DFT results

formula; symmetry; functional; incompressibility [GPa]
Pd6CuTe; Fm-3m, #225; r2SCAN meta-GGA; 161
Bi5Ga2O12; C2/m, #12; r2SCAN+rVV10; 138